Boltzmann equation in r²SCAN, with Ba's mass set to 40.1 run on orthorhombic BaMgF4 (barium magnesium fluoride) (Cmc21), temperature: 300, mass of: Ba, mass: 40.1 finished: share of κ_lat due to interband phonon tunnelling at 300 K (r2SCAN, Boltzmann equation, mass substitution on one element) = 29.57 %, four-phonon contribution to the total scattering rate of heat-carrying phonons at 300 K with one element's mass modified (BTE, r2SCAN) = 17.7 %, phonon mean free path at 50% cumulative lattice thermal conductivity at 300 K (BTE, r2SCAN, one element's mass changed) = 9.0 nm, lattice thermal conductivity along the a axis at 300 K from the Boltzmann transport equation in r2SCAN with the atomic mass of one element changed = 2.71 W m⁻¹ K⁻¹, κ_l,b (300 K, BTE, r2SCAN, mass substitution on one element) = 1.60 W m⁻¹ K⁻¹, κ_ph ∥ c (300 K, phonon BTE, DFT-r2SCAN, modified mass for one element) = 2.36 W m⁻¹ K⁻¹
Boltzmann equation in r²SCAN, with Hg's mass set to 24.3 run on cubic HgIn2S4 (mercury indium sulfide) (Fd-3m), temperature: 300, grain: 20, mass of: Hg, mass: 24.3 finished: share of κ_lat due to interband phonon tunnelling at 300 K (r2SCAN, Boltzmann equation, mass substitution on one element) = 11.00 %, four-phonon contribution to the total scattering rate of heat-carrying phonons at 300 K with one element's mass modified (BTE, r2SCAN) = 13.0 %, phonon mean free path at 50% cumulative lattice thermal conductivity at 300 K (BTE, r2SCAN, one element's mass changed) = 98.5 nm, lattice thermal conductivity along the a axis at 300 K from the Boltzmann transport equation in r2SCAN with the atomic mass of one element changed = 3.32 W m⁻¹ K⁻¹, κ_l,b (300 K, BTE, r2SCAN, mass substitution on one element) = 3.32 W m⁻¹ K⁻¹, κ_ph ∥ c (300 K, phonon BTE, DFT-r2SCAN, modified mass for one element) = 3.32 W m⁻¹ K⁻¹
Boltzmann equation in r²SCAN, with O's mass set to 26.9 run on rhombohedral Cd2In2O5 (R3m), temperature: 300, mass of: O, mass: 26.9 finished: share of κ_lat due to interband phonon tunnelling at 300 K (r2SCAN, Boltzmann equation, mass substitution on one element) = 4.95 %, four-phonon contribution to the total scattering rate of heat-carrying phonons at 300 K with one element's mass modified (BTE, r2SCAN) = 16.8 %, phonon mean free path at 50% cumulative lattice thermal conductivity at 300 K (BTE, r2SCAN, one element's mass changed) = 17.6 nm, lattice thermal conductivity along the a axis at 300 K from the Boltzmann transport equation in r2SCAN with the atomic mass of one element changed = 5.34 W m⁻¹ K⁻¹, κ_l,b (300 K, BTE, r2SCAN, mass substitution on one element) = 5.34 W m⁻¹ K⁻¹, κ_ph ∥ c (300 K, phonon BTE, DFT-r2SCAN, modified mass for one element) = 3.67 W m⁻¹ K⁻¹
Boltzmann equation in r²SCAN, with K's mass set to 133 run on tetragonal KAuSe2 (P4/mbm), temperature: 300, mass of: K, mass: 133.0 finished: share of κ_lat due to interband phonon tunnelling at 300 K (r2SCAN, Boltzmann equation, mass substitution on one element) = 3.80 %, four-phonon contribution to the total scattering rate of heat-carrying phonons at 300 K with one element's mass modified (BTE, r2SCAN) = 16.8 %, phonon mean free path at 50% cumulative lattice thermal conductivity at 300 K (BTE, r2SCAN, one element's mass changed) = 10.1 nm, lattice thermal conductivity along the a axis at 300 K from the Boltzmann transport equation in r2SCAN with the atomic mass of one element changed = 0.56 W m⁻¹ K⁻¹, κ_l,b (300 K, BTE, r2SCAN, mass substitution on one element) = 0.56 W m⁻¹ K⁻¹, κ_ph ∥ c (300 K, phonon BTE, DFT-r2SCAN, modified mass for one element) = 4.35 W m⁻¹ K⁻¹
Boltzmann equation in r²SCAN, with Cd's mass set to 200.6 run on Cd2SnSiP4 (I-4), temperature: 300, mass of: Cd, mass: 200.6 finished: share of κ_lat due to interband phonon tunnelling at 300 K (r2SCAN, Boltzmann equation, mass substitution on one element) = 0.41 %, four-phonon contribution to the total scattering rate of heat-carrying phonons at 300 K with one element's mass modified (BTE, r2SCAN) = 14.3 %, phonon mean free path at 50% cumulative lattice thermal conductivity at 300 K (BTE, r2SCAN, one element's mass changed) = 424.5 nm, lattice thermal conductivity along the a axis at 300 K from the Boltzmann transport equation in r2SCAN with the atomic mass of one element changed = 9.54 W m⁻¹ K⁻¹, κ_l,b (300 K, BTE, r2SCAN, mass substitution on one element) = 9.54 W m⁻¹ K⁻¹, κ_ph ∥ c (300 K, phonon BTE, DFT-r2SCAN, modified mass for one element) = 8.39 W m⁻¹ K⁻¹
Boltzmann equation in r²SCAN, with Cu's mass set to 27 run on chalcopyrite copper aluminum disulfide, temperature: 300, mass of: Cu, mass: 27.0 finished: share of κ_lat due to interband phonon tunnelling at 300 K (r2SCAN, Boltzmann equation, mass substitution on one element) = 1.49 %, four-phonon contribution to the total scattering rate of heat-carrying phonons at 300 K with one element's mass modified (BTE, r2SCAN) = 13.1 %, phonon mean free path at 50% cumulative lattice thermal conductivity at 300 K (BTE, r2SCAN, one element's mass changed) = 202.0 nm, lattice thermal conductivity along the a axis at 300 K from the Boltzmann transport equation in r2SCAN with the atomic mass of one element changed = 12.64 W m⁻¹ K⁻¹, κ_l,b (300 K, BTE, r2SCAN, mass substitution on one element) = 12.64 W m⁻¹ K⁻¹, κ_ph ∥ c (300 K, phonon BTE, DFT-r2SCAN, modified mass for one element) = 13.44 W m⁻¹ K⁻¹
Boltzmann equation in r²SCAN, with Ba's mass set to 27 run on monoclinic BaTi2O5 (barium dititanate) (C2), temperature: 300, mass of: Ba, mass: 27.0 finished: share of κ_lat due to interband phonon tunnelling at 300 K (r2SCAN, Boltzmann equation, mass substitution on one element) = 25.01 %, four-phonon contribution to the total scattering rate of heat-carrying phonons at 300 K with one element's mass modified (BTE, r2SCAN) = 11.7 %, phonon mean free path at 50% cumulative lattice thermal conductivity at 300 K (BTE, r2SCAN, one element's mass changed) = 18.8 nm, lattice thermal conductivity along the a axis at 300 K from the Boltzmann transport equation in r2SCAN with the atomic mass of one element changed = 3.73 W m⁻¹ K⁻¹, κ_l,b (300 K, BTE, r2SCAN, mass substitution on one element) = 3.92 W m⁻¹ K⁻¹, κ_ph ∥ c (300 K, phonon BTE, DFT-r2SCAN, modified mass for one element) = 3.19 W m⁻¹ K⁻¹
Boltzmann equation in r²SCAN+rVV10, with Se's mass set to 300 run on ZnAlPSe (R3m), temperature: 300, mass of: Se, mass: 300.0 finished: share of κ_lat due to interband phonon tunnelling at 300 K (r2SCAN, Boltzmann equation, mass substitution on one element) = 0.33 %, four-phonon contribution to the total scattering rate of heat-carrying phonons at 300 K with one element's mass modified (BTE, r2SCAN) = 13.8 %, phonon mean free path at 50% cumulative lattice thermal conductivity at 300 K (BTE, r2SCAN, one element's mass changed) = 103.4 nm, lattice thermal conductivity along the a axis at 300 K from the Boltzmann transport equation in r2SCAN with the atomic mass of one element changed = 23.10 W m⁻¹ K⁻¹, κ_l,b (300 K, BTE, r2SCAN, mass substitution on one element) = 23.10 W m⁻¹ K⁻¹, κ_ph ∥ c (300 K, phonon BTE, DFT-r2SCAN, modified mass for one element) = 16.23 W m⁻¹ K⁻¹
Boltzmann equation in r²SCAN, with Al's mass set to 69.7 run on trigonal AlSiO3 (P-31m), temperature: 300, mass of: Al, mass: 69.7 finished: share of κ_lat due to interband phonon tunnelling at 300 K (r2SCAN, Boltzmann equation, mass substitution on one element) = 1.00 %, four-phonon contribution to the total scattering rate of heat-carrying phonons at 300 K with one element's mass modified (BTE, r2SCAN) = 2.0 %, phonon mean free path at 50% cumulative lattice thermal conductivity at 300 K (BTE, r2SCAN, one element's mass changed) = 283.1 nm, lattice thermal conductivity along the a axis at 300 K from the Boltzmann transport equation in r2SCAN with the atomic mass of one element changed = 64.00 W m⁻¹ K⁻¹, κ_l,b (300 K, BTE, r2SCAN, mass substitution on one element) = 64.00 W m⁻¹ K⁻¹, κ_ph ∥ c (300 K, phonon BTE, DFT-r2SCAN, modified mass for one element) = 33.57 W m⁻¹ K⁻¹
Boltzmann equation in r²SCAN+rVV10, with Se's mass set to 127.6 run on tetragonal CuIn2PSe2 (I-4m2), temperature: 300, mass of: Se, mass: 127.6 finished: share of κ_lat due to interband phonon tunnelling at 300 K (r2SCAN, Boltzmann equation, mass substitution on one element) = 0.87 %, four-phonon contribution to the total scattering rate of heat-carrying phonons at 300 K with one element's mass modified (BTE, r2SCAN) = 22.5 %, phonon mean free path at 50% cumulative lattice thermal conductivity at 300 K (BTE, r2SCAN, one element's mass changed) = 72.8 nm, lattice thermal conductivity along the a axis at 300 K from the Boltzmann transport equation in r2SCAN with the atomic mass of one element changed = 8.26 W m⁻¹ K⁻¹, κ_l,b (300 K, BTE, r2SCAN, mass substitution on one element) = 8.26 W m⁻¹ K⁻¹, κ_ph ∥ c (300 K, phonon BTE, DFT-r2SCAN, modified mass for one element) = 4.82 W m⁻¹ K⁻¹
Boltzmann equation in r²SCAN, with La's mass set to 175 run on lanthanum stannate pyrochlore, temperature: 300, mass of: La, mass: 175.0 finished: share of κ_lat due to interband phonon tunnelling at 300 K (r2SCAN, Boltzmann equation, mass substitution on one element) = 6.02 %, four-phonon contribution to the total scattering rate of heat-carrying phonons at 300 K with one element's mass modified (BTE, r2SCAN) = 5.7 %, phonon mean free path at 50% cumulative lattice thermal conductivity at 300 K (BTE, r2SCAN, one element's mass changed) = 116.1 nm, lattice thermal conductivity along the a axis at 300 K from the Boltzmann transport equation in r2SCAN with the atomic mass of one element changed = 7.00 W m⁻¹ K⁻¹, κ_l,b (300 K, BTE, r2SCAN, mass substitution on one element) = 7.00 W m⁻¹ K⁻¹, κ_ph ∥ c (300 K, phonon BTE, DFT-r2SCAN, modified mass for one element) = 7.00 W m⁻¹ K⁻¹
Boltzmann equation in r²SCAN+rVV10, with Cd's mass set to 24.3 run on tetragonal MgCdSn2P4 (I-4), temperature: 300, mass of: Cd, mass: 24.3 finished: share of κ_lat due to interband phonon tunnelling at 300 K (r2SCAN, Boltzmann equation, mass substitution on one element) = 0.51 %, four-phonon contribution to the total scattering rate of heat-carrying phonons at 300 K with one element's mass modified (BTE, r2SCAN) = 10.2 %, phonon mean free path at 50% cumulative lattice thermal conductivity at 300 K (BTE, r2SCAN, one element's mass changed) = 281.9 nm, lattice thermal conductivity along the a axis at 300 K from the Boltzmann transport equation in r2SCAN with the atomic mass of one element changed = 17.56 W m⁻¹ K⁻¹, κ_l,b (300 K, BTE, r2SCAN, mass substitution on one element) = 17.56 W m⁻¹ K⁻¹, κ_ph ∥ c (300 K, phonon BTE, DFT-r2SCAN, modified mass for one element) = 18.69 W m⁻¹ K⁻¹